At the r2SCAN+rVV10 level, a C atom (bonded to 3 H and Si; one of 6 alike) of intact adsorbed SiMe3(NHSiMe3) on bare GaAs(110) (coverage 0.74 per nm²) shows a C-H bond distance of 1.09 Å, a C-Si bond distance of 1.87 Å and a vertical position with respect to the top non-H surface atom prior to adsorption of 3.9 Å.

At the r2SCAN+rVV10 level, a C atom (in C6H10; bonded to 2 H and 2 C; one of 2 alike) of reacted 3-hexyne (turned into C7H13 (with CH3 from the slab, on Si)) on TMS-silylated amorphous SiO2 with 2.1 O-SiMe3 and 2.1 OH per nm² (coverage 0.69 per nm²) (remark: one small patch, and a learned potential made the glass; the surface is metastable, as it has a lower form; other products may be lower) shows a C-H bond distance of 1.09 Å, a length of the shortest carbon–carbon bond of 1.52 Å, a longest C–C bond length of 1.53 Å and a vertical position with respect to the top non-H surface atom prior to adsorption of 1.1 Å.

At the r2SCAN+rVV10 level, a C atom (bonded to 3 H and N; 2.3 Å above the adsorbate-free surface's top heavy atom) of intact adsorbed HfCp(NMe2)3 on clean β-Ga2O3(010) surface (coverage 0.73 per nm²) (remark: the surface is metastable, as it has a lower form; partly dissociated, with a bond stretched by over 18%; a bond of the surface opens) shows a C-H bond distance of 1.09 Å and a C-N bond distance of 1.49 Å.

According to HSE06 at r2SCAN's lattice, C on As's site next to interstitial H in zinc-blende AlAs (F-43m) (charge 0, C3v symmetry) has a d(C–H) at the defect (64-atom host supercell, 1 k-point) of 1.118 Å.

At the r2SCAN+rVV10 level, a C atom (bonded to H and 3 F) of intact adsorbed CHF3 on clean, distorted cubic TaN(100) surface (coverage 0.65 per nm²) (remark: the thin slab distorts; the surface is metastable, as it has a lower form) shows a C-H bond distance of 1.09 Å, a shortest C–F bond length of 1.32 Å, a max. C-F bond distance of 1.38 Å and a vertical position with respect to the top non-H surface atom prior to adsorption of 2.7 Å.

According to r2SCAN+rVV10, a C atom (bonded to 3 H and C) of intact adsorbed HexSH on non-crystalline Al2O3 carrying 7.2 OH per nm² of surface (coverage 0.45 per nm²) (remark: one small patch, and a learned potential made the glass; the surface is metastable, as it has a lower form) has a C-H bond distance of 1.09 Å, a C–C bond length of 1.52 Å and a vertical position with respect to the top non-H surface atom prior to adsorption of 0.1 Å.

According to r2SCAN+rVV10, a C atom (in C3H9Si; bonded to 3 H and Si; one of 3 alike) of reacted SiHMe3 (split into C3H9Si (on O) and H (on Zn)) on (0001)-oriented wurtzite-phase ZnO, surface-hydroxylated to 5.6 bridging OH groups/nm² (coverage 0.92 per nm²) (remark: the slab has an unscreened polarization field; other products may be lower) has a C-H bond distance of 1.09 Å, a C-Si bond distance of 1.87 Å and a vertical position with respect to the top non-H surface atom prior to adsorption of 3.4 Å.

According to r2SCAN+rVV10, a C atom (in C4H9O; bonded to 3 H and C; one of 3 alike) of the adsorbed product of the step OH* + tBuOH → OtBu* + H2O on hydroxylated anatase TiO2(001) slab with 4.7 terminally bound OH per nm² of surface (coverage 0.78 per nm²) (remark: the real surface's full reconstruction is left out; the product may have lower forms) has a C-H bond distance of 1.09 Å, a C–C bond length of 1.52 Å and a vertical position with respect to the top non-H surface atom prior to adsorption of 2.1 Å.

According to r2SCAN+rVV10, a C atom (in CHO2; bonded to H and 2 O) of reacted HCOOH (split into CHO2 (on Y) and H (on O)) on hydroxyl-terminated bixbyite Y2O3(111) with 3.1 bridging OH groups per square nanometer (coverage 0.52 per nm²) (remark: other products may be lower) has a C-H bond distance of 1.11 Å, a shortest C–O bond length of 1.25 Å, a max. C-O bond distance of 1.26 Å and a vertical position with respect to the top non-H surface atom prior to adsorption of 1.0 Å.

At the r2SCAN+rVV10 level, a C atom (in C5H5Ru; bonded to H, 2 C and Ru; one of 5 alike) of the adsorbed product of the step RuCp2 → Ru(C5H5)* + C5H5* on bare Al(111) slab (coverage 0.91 per nm²) (remark: the product may have lower forms) shows a C-H bond distance of 1.08 Å, a length of the shortest carbon–carbon bond of 1.42 Å, a longest C–C bond length of 1.43 Å, a C-Ru bond distance of 2.26 Å and a vertical position with respect to the top non-H surface atom prior to adsorption of 3.4 Å.

According to r2SCAN+rVV10, a C atom (in CH3; bonded to 3 H, and to Ru of the surface) of reacted ZnMe2 (split into CH3Zn (on Ru) and CH3 (on Ru)) on Ru(0001) slab with an ordered (2×2) overlayer of O adatoms in threefold hcp positions (¼ monolayer) (coverage 0.99 per nm²) (remark: other products may be lower) has a C-H bond distance of 1.09 Å, an adsorbate–substrate bond distance d(C–Ru) of 2.13 Å and a vertical position with respect to the top non-H surface atom prior to adsorption of 0.9 Å.

At the r2SCAN+rVV10 level, a C atom (in C2H5Ga; bonded to 3 H and C) of the adsorbed product of the step O-H* + O-GaEt2* → (O)2GaEt* + C2H6 (earlier: GaEt3 binds at O-H and loses Et as C2H6) on non-crystalline InGaZnO4 carrying 6.9 OH per nm² of surface (coverage 0.86 per nm²) (remark: one small patch, and a learned potential made the glass; the surface is metastable, as it has a lower form; the product may have lower forms) shows a C-H bond distance of 1.09 Å, a C–C bond length of 1.53 Å and a vertical position with respect to the top non-H surface atom prior to adsorption of 1.2 Å.

At the r2SCAN+rVV10 level, a C atom (in a molecule with no bond to the surface; bonded to 3 H and C; one of 9 alike) of intact adsorbed Ta(NtBu)(NEt2)3 on β-Si3N4(0001) termination carrying 6.0 NH2 + 6.0 NH per nm² (coverage 0.67 per nm²) shows a C-H bond distance of 1.09 Å, a C–C bond length of 1.52 Å and a vertical position with respect to the top non-H surface atom prior to adsorption of 2.7 Å.

According to r2SCAN+rVV10, a C atom (in C2H6N; bonded to 3 H and N; one of 2 alike) of the adsorbed product of the step Hf(NMe2)4 → Hf(NMe2)3* + NMe2* on bare Ta(110) slab (coverage 0.81 per nm²) (remark: the product may have lower forms) has a C-H bond distance of 1.10 Å, a C-N bond distance of 1.48 Å and a vertical position with respect to the top non-H surface atom prior to adsorption of 2.8 Å.

According to r2SCAN+rVV10, a C atom (bonded to 2 H, C and Al; one of 3 alike) of intact adsorbed AlEt3 on bare MgO(100) (coverage 0.71 per nm²) has a C-H bond distance of 1.10 Å, a C–C bond length of 1.54 Å, a C-Al bond distance of 2.01 Å and a vertical position with respect to the top non-H surface atom prior to adsorption of 2.7 Å.

At the r2SCAN+rVV10 level, a C atom (in C4H10Al; bonded to 2 H, C and Al; one of 2 alike) of reacted AlEt3 (split into C4H11AlO (with OH from the slab, with no bond to the surface) and C2H5 (on Si)) on OH/H-terminated Si0.5Ge0.5(100) (OH on Si and H on Ge of each dimer, alternating sides along the row) (coverage 0.82 per nm²) (remark: one random arrangement of the alloy; other products may be lower) shows a C-H bond distance of 1.10 Å, a C–C bond length of 1.54 Å, a C-Al bond distance of 1.95 Å and a vertical position with respect to the top non-H surface atom prior to adsorption of 2.6 Å.

At the r2SCAN+rVV10 level, a C atom (bonded to 2 H, O and C) of intact adsorbed EtOH on clean hexagonal 4H-SiC(11-20) (coverage 0.93 per nm²) (remark: at best metastable, as a reacted form is lower) shows a C-H bond distance of 1.09 Å, a C-O bond distance of 1.47 Å, a C–C bond length of 1.50 Å and a vertical position with respect to the top non-H surface atom prior to adsorption of 2.4 Å.

At the r2SCAN+rVV10 level, a C atom (in C6H16HfN2; bonded to 2 H, N and C; one of 2 alike) of the adsorbed product of the step O-H* + O-Hf(NEtMe)3* → (O)2Hf(NEtMe)2* + HNEtMe (earlier: Hf(NEtMe)4 binds at O-H and loses NEtMe as HNEtMe) on amorphous HfO2 with 6.7 OH per nm² (coverage 0.84 per nm²) (remark: one small patch, and a learned potential made the glass; the product may have lower forms) shows a C-H bond distance of 1.10 Å, a C-N bond distance of 1.46 Å, a C–C bond length of 1.53 Å and a vertical position with respect to the top non-H surface atom prior to adsorption of 2.4 Å.

According to r2SCAN+rVV10, a C atom (in C2H5; bonded to 3 H and C) of reacted AlEt3 (split into C4H10AlF (with F from the slab, on F) and C2H5 (on Si)) on F–Si(100)(2×1) with one Si–F bond per dimer atom (coverage 0.85 per nm²) (remark: other products may be lower) has a C-H bond distance of 1.09 Å, a C–C bond length of 1.53 Å and a vertical position with respect to the top non-H surface atom prior to adsorption of 1.3 Å.

According to r2SCAN+rVV10, a C atom (in C3H7O; bonded to 3 H and C; one of 2 alike) of the adsorbed product of the step Ti(OiPr)4 → Ti(OiPr)3* + OiPr* on bare, unpassivated (100) TiN (coverage 0.86 per nm²) (remark: not fully relaxed in its magnetic state; the product may have lower forms) has a C-H bond distance of 1.09 Å, a C–C bond length of 1.53 Å and a vertical position with respect to the top non-H surface atom prior to adsorption of 4.4 Å.

At the r2SCAN+rVV10 level, a C atom (bonded to 2 H and 2 C; one of 5 alike) of intact adsorbed (1,5-cyclooctadiene)(ethylcyclopentadienyl)iridium on bare Ir(111) slab (coverage 0.63 per nm²) (remark: partly dissociated, with a bond stretched by over 18%) shows a C-H bond distance of 1.10 Å, a C–C bond length of 1.52 Å and a vertical position with respect to the top non-H surface atom prior to adsorption of 3.0 Å.